First-principles data

With SOGGA11, we obtain for substitutional Al on the W site (next to 3 S and 3 Te) in Ta2W2S7Te [P3m1] (1-in-8 replacement) (remark: doubtful: it includes the strain energy of another functional's geometry) a substitution energy of 1.67 eV.

With r2SCAN meta-GGA, we obtain for the Sc4Pt2CuZn (11-20) surface [R-3m] (9.2 Å thick) a surface energy of 1.35 J/m2.

With HSE06 hybrid DFT, we obtain for ZrFe2OsB2 [Cmmm] (remark: doubtful: it includes the strain energy of another functional's geometry) an energy of mixing from ZrFe3B2 and ZrOs3B2 in the P6/mmm structure of -117.6 meV/atom.

With HISS, we obtain for neutral antisite In on the Mg sublattice in Mg3In [P63/mmc] (calculated in a cell of 24 atoms) a density of states within about 0.4 eV of the Fermi level of 0.362 states/eV per atom.

Calculations on the Ni7Zn3 (010) surface [C2/m] (7.2 Å thick) with SevenNet-0 (machine-learned potential) yield a surface energy of 1.71 J/m2.

Calculations on Ba2Ag2AsSb [P-6m2] with SG4 (remark: doubtful: it includes the strain energy of another functional's geometry) yield a formation energy of -0.76 eV/atom.

With DFT (PBEsol), we obtain for substitutional Re on the Ga site in cubic spinel zinc gallate (Re doping level: 25%) (remark: doubtful: the moment doesn't fit the electron count, so bands are partly filled on this k-mesh) a net spin moment of the cell of 2.142 μB and a largest spin moment on one atom of 1.275 μB.

With DFT (PBEsol), we obtain for a neutral S vacancy defect in Rb2CuTaS4 [Fddd] (calculated in a cell of 32 atoms) a computed widest gap near the Fermi level of 1.776 eV and a computed gap between filled and empty levels of 1.776 eV.

Calculations on a neutral P vacancy defect (site 3 of 6) in Nb4AsP3 [Pm] (32-atom supercell, referenced to the pure elements) with r2SCAN+D3(BJ) yield a formation energy of 4.61 eV.

With r2SCAN+D3(BJ)-ATM, we obtain for a neutral Bi self-interstitial in Sr4Bi2O [P21/m] (calculated in a cell of 28 atoms) a net spin moment of the cell of 1 μB and a largest spin moment on one atom of 0.204 μB.

With r2SCAN meta-GGA, we obtain for Al8PAs3Sb4 [Pm] a lattice constant a of 7.226 Å, a lattice constant b of 4.158 Å and a lattice constant c of 13.66 Å.

Calculations on a thin film exposing the (110) face of HfTiMoNi (≈9-Å-thick layer) with HISS yield a computed band gap of 0.00 eV.

Calculations on the β-dichromium nitride (10-10) surface (12.3 Å thick) with DFT (PBEsol) yield a surface energy of 2.88 J/m2.

Calculations on neutral antisite Cd on the Zn sublattice in Mg3Cd3Zn2O8 [C2/m] (calculated in a cell of 32 atoms) with HSE06 hybrid DFT yield a computed widest gap near the Fermi level of 2.558 eV and a computed gap between filled and empty levels of 2.558 eV.

With HSE06 hybrid DFT, we obtain for a neutral N vacancy (next to 4 In and 2 Sc) in Sc2In3GaN6 [C2/m] (36-atom cell, from the pure elements) (remark: doubtful: it includes the strain energy of another functional's geometry) a formation energy of 2.39 eV.

Calculations on the Pb4SnS5 (110) surface [I4/m] (6.6 Å thick) with HSE06 hybrid DFT yield a computed smallest direct gap of 1.472 eV.

Calculations on a neutral Te vacancy defect (site 2 of 6) in Cd5HgTe6 [P1] (calculated in a cell of 24 atoms) with HSE06 hybrid DFT yield a computed widest gap near the Fermi level of 1.593 eV and a computed gap between filled and empty levels of 1.593 eV.

Calculations on a neutral Sb vacancy defect in BaNi2SnSb [P4/nmm] (30-atom supercell, referenced to the pure elements) with PET-MAD-S 1.6 (machine-learned potential) yield a formation energy of 2.29 eV.

Calculations on a neutral Cs vacancy defect in CsRbLa2O4 [P-6m2] (32-atom supercell, referenced to the pure elements) with DFT-LDA (remark: doubtful: it includes the strain energy of another functional's geometry) yield a formation energy of 3.05 eV.

Calculations on CoNi5 [P4/mmm] with PBEsol+SOC yield a density of states within about 0.2 eV of the Fermi level of 1.383 states/eV per atom, a largest spin moment on one atom of 1.704 μB and a largest orbital moment on one atom, in size of 0.069 μB.

Calculations on a neutral N vacancy defect in Hf4ZrTiN6 [P3] (36-atom supercell, referenced to the pure elements) with r2SCAN meta-GGA yield a formation energy of 3.54 eV.

With HSE06 hybrid DFT, we obtain for the (101) surface of MoCr8 [I4/mmm] (5.4 Å film) (remark: doubtful: it includes the strain energy of another functional's geometry) a surface energy of 3.95 J/m2.

With r2SCAN meta-GGA, we obtain for a neutral Mn-on-Si antisite in Mn3Si [Pmmn] (32-atom cell, Mn-rich) (remark: doubtful: the cell may not be fully relaxed) a formation energy of 1.77 eV.

With vdW-DF2, we obtain for Mg substituting for Al in In2AlSb3 [Cmc21] (1 in 4) a density of states within about 0.4 eV of the Fermi level of 0.349 states/eV per atom.

Calculations on the Mg2SSe (110) surface [I-42d] (6.1 Å thick) with r2SCAN meta-GGA yield an ionization potential of 6.16 eV.

With PBE0-1/3, we obtain for Ga6PSb2As3 [P1] an energy of mixing from Ga6PAs5 and Ga6PSb5 in the C2 structure of 16.59 meV/atom.

With DFT-LDA, we obtain for the Na2CdSiSe4 (001) surface [I-42m] (9.9 Å thick) (remark: doubtful: the gap is so narrow that the bands may be crossed or inverted) a computed band gap of 0.02 eV.

Calculations on La2OSe2 [Cmcm] with r2SCAN meta-GGA yield a volume of 24.9 Å³/atom.

Calculations on Tl2HgSe2 [Pbam] with DFT (PBEsol) yield an elastic Debye temperature of 95.85 K.

With PBEsol+D3(BJ), we obtain for La2Bi2O4IBr3 [I4mm] (remark: doubtful: it relaxed to a cell whose proportions differ from the given one's by over 8%) a volume of 20.6 Å³/atom.

Calculations on the (010) surface of PtAg [Pmmn] (7.1 Å film) with HSE06 hybrid DFT yield a computed band gap of 0.00 eV.

With DFT-LDA, we obtain for HfVAu4 [P4/mmm] a magnetic moment of 0.29 μB/atom.